Calculated properties

reaction ScCp3(g) + 63/5 Al(CH3)2Cl(g) → Al3Sc(s) + 33/10 AlCp(g) + 63/10 Al(CH3)Cl2(g) + 3/2 H2(g) + 87/5 CH3(g) by CCSD(T) with measured sublimation enthalpies and rev-vdW-DF2's formation energy of the solid -> ΔH_298K for the reaction 35.35 eV
MgO, Ti(Mg)-F(O) pair, charge 0, spin 3/2, about Cs symmetry, nucleus: O with 6 Mg at 2.09 to 2.14 Å, 4.58 Å from the atom with the most spin, mean of 2 alike by DD-PBE0 on HSE06 geometries -> ¹⁷O A_iso -1.35 MHz, axial component of the ¹⁷O hyperfine tensor, (A∥ − A_iso)/2 -0.17 MHz, oxygen-17 quadrupole coupling constant (QCC) 0.40 MHz, Voronoi spin population of the atom 0.002 electrons
monoclinic ZrO2 (P21/c), Y(Zr)-C(O) pair, charge -1, on the O site with 4 Zr at 2.15 to 2.27 Å, atom: Y with 6 O at 2.19 to 2.37 Å and 1 C at 2.44 Å, part of the defect by r2SCAN ΔSCF (remark: such values missed their lab check, which had only other elements) -> Y 3d XPS chemical shift vs. Y on the Zr site (q = -1) 0.05 eV, Y 3d BE shift due to initial-state effects, relative to the Y-on-Zr defect at q = -1 0.28 eV, final-state contribution to the Y 3d core-level shift relative to Y on the Zr site in charge state -1 -0.23 eV
α-cristobalite SiO2(101) with 4.9 NH2 per nm², etch step (*O)3Si(OH) + H2O(g) + H2O(g) → (*O)2Si(OH)2 + *OH + H2O(g) (H2O breaking the Si-O back bond, with a second H2O as the proton's relay), cell area 1.63 nm² by HSE06-D3(BJ)//r2SCAN+rVV10 with a CCSD(T) cluster correction (remark: r2SCAN+rVV10 missed its lab check on barriers; a lower path may exist; the surface is metastable, as it has a lower form) -> Ea (from the adsorbed state) 1.94 eV, ΔE‡ measured from the separated reactants 0.85 eV, reverse activation energy relative to the adsorbed products 0.58 eV
amorphous-phase InGaZnO4, reaction Ga-O + CH3OH → Ga-OCH3 + H-O of one molecule with one Ga-O bond, at one 2.01 Å bond picked as typical, with the attacked Ga bonded to 5 O, and the leaving O to 2 Ga and 2 Zn at angles of 89°, 106° and 126° to the bond, before the molecule comes by r2SCAN+rVV10 (remark: a learned potential made the glass) -> net charge on the attacked Ga by Bader partitioning 1.92 e, net atomic charge of the leaving O from Bader analysis -1.31 e
RuSi (Pm-3m), vacancy-mediated Sc diffusion, Ru sublattice, paired with V_Ru, rich limits at the elemental references or the onset of spontaneous vacancy formation, other compounds not considered by PBEsol on r2SCAN geometries (remark: the same calculation in r2SCAN missed its lab check; may not be converged with the cell's size; an upper bound; diffusion in real samples may be far faster) -> Q with thermal equilibrium vacancies (Ru-rich limit) 4.88 eV, Q with thermal equilibrium vacancies (Si-rich limit) 3.96 eV
amorphous In-Ga oxide (In:Ga = 1:2), O atom (bonded to 1 In and 2 Ga at 1.85 to 2.15 Å), defect-free, quenched sample 3 by HSE06 on r2SCAN geometries (remark: such values missed their lab check; a learned potential made the glass) -> ¹⁷O QCC (C_Q) 6.42 MHz
aqueous cleavage of the In-O bond of In(OH)2(H2O)-OSn(OH)3 (a cluster model of an oxide of In, Ga, Zn or Sn, such as IGZO or ITO) by water, hydrolytic cleavage in neat water with 3 additional explicit waters by LC-ωPBE-D3(BJ)/SMD//B3LYP-D4 (remark: this method missed its lab check; includes the metal's uptake of water; the metal may hold too few waters; forms with a further bridge, which can be much lower, were left out) -> ΔG of the reactant complex vs. separated reactants (25 °C) -91.2 kJ mol⁻¹, activation free energy ΔG‡ for breaking the In-O bond at 25 °C (referenced to infinitely separated reactants) -44.5 kJ mol⁻¹, product-complex free energy at 25 °C, referenced to the free reactants -68.7 kJ mol⁻¹
Si, pair made of interstitial vanadium and Au on a lattice site, charge 0, spin 1, about C3v symmetry, nucleus: Si with 4 Si at 2.33 to 2.36 Å, 4.79 Å from the atom with the most spin, mean of 3 alike by DD-PBE0 on HSE06 geometries -> Voronoi spin population of the atom 0.010 electrons
the aqueous oxidation of the Ge-H bond of Ge(SiH3)3-H (a cluster model of SiGe) by H2O2 with NH3, 3 further explicit waters, etchant at 1 mol/L, its parts already together, one-step oxidation by LC-ωPBE-D3(BJ)/SMD//B3LYP-D4 (remark: this method missed its lab check; B3LYP-D4 and ωB97M-V disagree, so the saddle may be misplaced; ωB97M-V's barriers for Ge and SiGe are far above those from measured etch rates) -> activation free energy at 25 °C (largest rise from the reactants or any earlier minimum) 171.8 kJ mol⁻¹, log₁₀(k_TST/s⁻¹) per bond (25 °C, [preassociated etchant] = 1 M) -17.3
hydrogen-terminated AlN(0001) surface, reaction AlCH3(g) + H* → AlH(CH3)* (insertion in a surface bond) at a surface Al atom, 0.75 ML H coverage, 1.00 nm² surface cell by transition-state theory on r2SCAN+rVV10 (remark: not checked against measurements) -> lg(k/s⁻¹), adsorbed state → TS, at 1100 °C 8.0, lg(k/s⁻¹), adsorbed state → TS, at 1350 °C 8.8, lg(k/s⁻¹), adsorbed state → TS, at 1600 °C 9.4
InSb (F-43m) with Ge on 3.12% of the Sb sites (4.5×10²⁰ cm⁻³), periodic array of neutral dopants, at the undoped r2SCAN+rVV10 lattice, no spin-orbit coupling by r2SCAN (remark: not checked against measurements) -> shift of the valence band maximum on doping, referenced to the host atomic cores 0.053 eV, VBM spectral weight 99 %, projection of the VBM state onto Ge 2.5 %, ΔEC on doping (host-core aligned) 0.022 eV, unfolded spectral weight of the conduction band minimum 100 %, fraction of the conduction band edge state on germanium 1.6 %
MgO:Be (rock salt, 4 Be_Mg in 16 f.u.), one quasi-random cell, (001) film clamped to the lattice of NbN, space group P1, pseudocubic axes a ≤ b by PBEsol (remark: not checked against measurements; the rock-salt cell is far from its ideal form; the film keeps a shear from its dopants' order) -> a-axis lattice constant 4.369 Å, cell parameter along the b axis 4.375 Å, c 3.954 Å
MoSe2 (3 ML, layer sequence AbA BcB CbC), stacking listed bottom to top, anions in uppercase by rev-vdW-DF2 (remark: not checked against measurements; sensitive to the choice of valence shells) -> layer-layer binding energy per vdW interface 22.78 meV Å⁻²
HfZrO4 (Pc), Si(Hf)-Mg(Hf) pair, ordered alloy, lowest-energy configuration for each charge state by HSE06 (remark: not checked against measurements) -> lowest principal value of the elastic dipole tensor for q = -2, EF = E_VBM (positive = expansive) 4.5 eV, elastic dipole tensor, middle principal component, q = -2, EF at VBM, positive if the defect expands the lattice 8.5 eV, P1 in the -2 charge state for EF = Ev (elastic dipole principal values ordered P1 ≥ P2 ≥ P3, positive for dilatation of the crystal) 16.9 eV
a-InZnO (In:Zn = 2:1), O atom (bonded to 4 In at 2.19 to 2.28 Å), quenched sample no. 6, free of defects by HSE06 on r2SCAN geometries (remark: such values missed their lab check; a learned potential made the glass) -> ¹⁷O QCC (C_Q) 1.79 MHz
O2 adsorbed on Ir(111) with a precoverage of 7.8 CO nm⁻², supercell area of 1.03 nm² by optB88-vdW//rev-vdW-DF2 (remark: the same calculation in rev-vdW-DF2 missed its lab check on clean surfaces) -> adsorption energy, with more negative values meaning stronger binding -1.34 eV, shift in adsorption energy vs. the clean surface (positive if weaker) 0.27 eV
thermal ALD of Rh on Rh(111) from Rh(MeCp)(chd), then O2, then CH3OH, doses: 10 Pa for 2 s then 100 Pa for 10 s then 100 Pa for 10 s, with 5 s purges, chd: 1,3-cyclohexadiene by a mean-field microkinetic model on r2SCAN+rVV10//rev-vdW-DF2 (worse than guessing on published processes) (remark: this model missed its lab check; the model has no sink for the precursor's carbon, so any that stays limits growth; no sign that the precursor is stable; the slab's lower magnetic state isn't used) -> T_max of the ALD window (temperature scan from 50 to 400 °C) 400 °C
bare Cu(111) slab, surface Cu atom (bonded to 9 Cu, and to Cl and Mo of the adsorbate; 0.2 Å above the adsorbate-free surface's top heavy atom; one of 2 alike) beside the adsorbed product of the step MoCl4* → MoCl3* + Cl* (earlier: MoCl5 dissociates at its bond to Cl), θ = 1.14 nm⁻² by r2SCAN on r2SCAN+rVV10 geometries (remark: the product may have lower forms) -> ground-state Bader charge of Cu 0.12 e, Bader charge on Cu in the core-hole state, including the charge of the hole 0.62 e
SiH3N(CH3)2* → SiH2N(CH3)2* + H* step on Ni/Si-terminated NiSi(111) carrying 0.6 preadsorbed 1,4-diisopropyl-1,4-diazabutadiene (iPr-dad) ligands per nm², 1.54 nm² cell, iPr-dad: 1,4-diisopropyl-1,4-diazabutadiene by harmonic transition-state theory on optB88-vdW//rev-vdW-DF2 (remark: the same calculation in rev-vdW-DF2 missed its lab check on clean surfaces' barriers; may be too fast, as any rise to the separated fragments isn't counted) -> log10 γ (reaction probability per gas-phase collision with the surface, no blocking by the layer, 300 °C) 0.0
amorphous Al2O3 bearing 7.2 OH groups per square nanometer, surface Al atom (bonded to 5 O, and to O of the adsorbate; 3.4 Å below the adsorbate-free surface's top heavy atom) beside reacted OH (turned into H2O (with H from the slab, on Al)), θ = 0.90 nm⁻² by r2SCAN on r2SCAN+rVV10 geometries (remark: one small patch, and a learned potential made the glass; the surface is metastable, as it has a lower form; other products may be lower) -> ground-state Bader charge of Al 2.52 e, Bader charge on Al in the core-hole state, including the charge of the hole 2.99 e
PSG with a 1:8 P:Si atomic ratio (modeled as Si32P4O74), reaction P=O + H2 → P(H)-OH of one molecule with one P=O bond, at one representative 1.45 Å bond, attacked P with P–O bond lengths of 1.45, 1.57, 1.58 and 1.58 Å, double-bonded O bound to 1 P by r2SCAN on r2SCAN+rVV10 geometries (remark: the same calculation in r2SCAN+rVV10 missed its lab check on reaction energies; the glass is a bond-switching model) -> reaction energy relative to the gas-phase molecule and the pristine glass (negative = exothermic) 0.64 eV
4H-SiC, O(C)-Al(Si) pair, 4H polytype, charge 0, spin 1/2, on the hexagonal site of C and the quasi-cubic site of Si, about C1 symmetry, nucleus: Si with 4 C at 1.87 to 1.89 Å, 2.9 Å from the atom with the most spin, the highest in isotropic coupling's size of 3 such by DD-PBE0 on HSE06 geometries (remark: the isotropic part lacks core polarization) -> ²⁹Si isotropic hyperfine coupling constant -39.6 MHz, anisotropic ²⁹Si hyperfine constant b (A∥ = a + 2b) -2.14 MHz
Ga2O3 with an amorphous structure, O atom (bonded to 3 Ga; 2.94 Å from the defect) at interstitial H (charge -1; as a hydroxyl; nearest metals Ga at 2.5 Å, Ga at 2.5 Å, Ga at 2.7 Å, Ga at 2.9 Å and Ga at 3.1 Å) by r2SCAN (remark: such values missed their lab check; a learned potential made the glass; metals trap two of the electrons) -> ¹⁷O QCC (C_Q) 6.31 MHz, EFG asymmetry parameter η 0.19